Simulation summary

Pt2BiSbSe2 in Pm, #6 by DFT (r2SCAN) (remark: doubtful: the average over energy may be far from the value at the Fermi level itself, and can even change the other way) -> electronic density of states near the Fermi level (within about 0.4 eV) 0.433 states/eV per atom
Ti3VC2P2 in P3m1, #156, neutral P-on-C antisite (next to 3 Ti and 3 V), supercell size: 32 atoms by DFT (PBEsol) -> electronic density of states near the Fermi level (within about 0.4 eV) 0.413 states/eV per atom
L12 titanium trialuminide in Pm-3m, #221, Pb dopant on a Ti site, 1 out of 8 by hybrid DFT (HSE06) -> electronic density of states near the Fermi level (within about 0.4 eV) 0.442 states/eV per atom
RhPt5In2 in Pbam, #55, neutral Pt vacancy defect (site 3 of 3), supercell size: 32 atoms by hybrid DFT (HSE06) -> electronic density of states near the Fermi level (within about 0.4 eV) 0.571 states/eV per atom
PuPt2 in Fd-3m, #227, neutral Pt-on-Pu antisite, supercell size: 24 atoms by DFT (r2SCAN) -> electronic density of states near the Fermi level (within about 0.4 eV) 1.254 states/eV per atom, spin polarization near the Fermi level 62.20 %, M_tot per cell 36.51 μB, maximum local spin moment 5.226 μB
Au4In7Bi in P-43m, #215 by BEEF-vdW (remark: doubtful) -> electronic density of states near the Fermi level (within about 0.4 eV) 0.344 states/eV per atom
Sr3NiAl3Ge2 in P31m, #157, neutral Al vacancy defect, supercell size: 27 atoms by DFT (r2SCAN) -> electronic density of states near the Fermi level (within about 0.4 eV) 0.448 states/eV per atom
HfTiAuCu in P4mm, #99 by hybrid DFT (HSE06) -> electronic density of states near the Fermi level (within about 0.4 eV) 0.421 states/eV per atom
α-iron disilicide, Re dopant on a Fe site, 1 out of 8 by hybrid DFT (HSE06) -> electronic density of states near the Fermi level (within about 0.4 eV) 0.098 states/eV per atom
NbWSi3C5 in P3m1, #156, neutral Si vacancy defect (site 3 of 3), supercell size: 40 atoms by DFT (r2SCAN) -> electronic density of states near the Fermi level (within about 0.4 eV) 0.307 states/eV per atom
V6IrAl in Pm-3, #200 by MS0 -> electronic density of states near the Fermi level (within about 0.4 eV) 0.846 states/eV per atom
BaSr2Cu in R3m, #160, K dopant on a Sr site (site 2 of 2), 1 out of 14 by hybrid DFT (HSE06) -> electronic density of states near the Fermi level (within about 0.4 eV) 0.884 states/eV per atom
Pd2Se3 in R-3c, #167, S dopant on a Se site, 1 out of 24 by r2SCAN+SOC -> electronic density of states near the Fermi level (within about 0.4 eV) 0.512 states/eV per atom
ScZn2 in P6_3/mmc, #194 by r2SCAN+SOC -> electronic density of states near the Fermi level (within about 0.4 eV) 0.746 states/eV per atom
Pd3NiSe8 in C2/m, Cl substituting for Se (site 2 of 3), 1 in 24 by HSE06+D3(BJ) -> electronic density of states near the Fermi level (within about 0.4 eV) 0.312 states/eV per atom
RuAl6 in Cmcm, #63 by DFT (LDA) -> electronic density of states near the Fermi level (within about 0.4 eV) 0.283 states/eV per atom
Nb2WMoSe8 in P1, #1, neutral Nb vacancy defect (site 1 of 2), supercell size: 24 atoms by DFT (r2SCAN) (remark: doubtful: the cells may differ in a second way, such as a distortion that only some of them made, so their differences needn't come from the stated change) -> electronic density of states near the Fermi level (within about 0.4 eV) 0.397 states/eV per atom
VMoP2 in P-3m1, #164, neutral vanadium vacancy defect, supercell size: 36 atoms by DFT (PBEsol) -> electronic density of states near the Fermi level (within about 0.4 eV) 0.462 states/eV per atom
MgScCu4 in F-43m, #216, Ag dopant on a Mg site, 25% Ag-doped by AM05 -> electronic density of states near the Fermi level (within about 0.4 eV) 0.515 states/eV per atom
Ru2Ni5Ge2Si2 in P3m1, #156, neutral Ru-on-Si antisite (11-fold site), supercell size: 33 atoms by TPSS -> electronic density of states near the Fermi level (within about 0.4 eV) 0.691 states/eV per atom
Au13Ag3 in Amm2, #38, Li dopant on an Ag site (next to 2 Ag and 10 Au), 1 out of 6 by DFT (PBEsol) (remark: doubtful) -> electronic density of states near the Fermi level (within about 0.4 eV) 0.273 states/eV per atom
hafnium indium carbide in R3m, #160, Nb dopant on a Hf site (site 1 of 2), 1 out of 14 by mBEEF -> electronic density of states near the Fermi level (within about 0.4 eV) 0.311 states/eV per atom
Mo2CSi in P-6m2, #187 by hybrid DFT (HSE06) -> electronic density of states near the Fermi level (within about 0.4 eV) 0.344 states/eV per atom
TiRuRhAl in F-43m, #216, Ga dopant on an Al site, 1 out of 8 by DFT (r2SCAN) -> electronic density of states near the Fermi level (within about 0.4 eV) 0.130 states/eV per atom
CaPtAl4 in P2_1/m, #11, Zn dopant on an Al site (4-fold site), 1 out of 16 by hybrid DFT (HSE06) -> electronic density of states near the Fermi level (within about 0.4 eV) 0.276 states/eV per atom
NpIrSn in P-62m, Ga substituting for Sn, 11.1% Ga by DFT (PBEsol) -> electronic density of states near the Fermi level (within about 0.4 eV) 2.117 states/eV per atom, spin polarization near the Fermi level 79.83 %, M_tot per cell 29.93 μB, maximum local spin moment 3.258 μB
TaMoSe4 in Pmma, #51, P dopant on a Se site (next to 2 Mo and 1 Ta), 1 out of 16 by HSE06+D3(BJ) (remark: doubtful: the cells may differ in a second way, such as a distortion that only some of them made, so their differences needn't come from the stated change) -> electronic density of states near the Fermi level (within about 0.4 eV) 0.309 states/eV per atom
MgCd2Cu in Fmmm, #69 by vdW-DF -> electronic density of states near the Fermi level (within about 0.4 eV) 0.282 states/eV per atom
NiAg2Al4 in I4mm, #107 by hybrid DFT (HSE06) -> electronic density of states near the Fermi level (within about 0.4 eV) 0.319 states/eV per atom
BaMg8Al4 in I4/mmm, #139 by r2SCAN+D3(BJ)+SOC -> electronic density of states near the Fermi level (within about 0.4 eV) 0.365 states/eV per atom
W2Ru3Pt in P1 by DFT (PBEsol) -> electronic density of states near the Fermi level (within about 0.4 eV) 0.941 states/eV per atom
Pd3Ni4Ge4 in Imm2, #44, Sb dopant on a Ge site (9-fold site), 1 out of 12 by hybrid DFT (HSE06) -> electronic density of states near the Fermi level (within about 0.4 eV) 0.278 states/eV per atom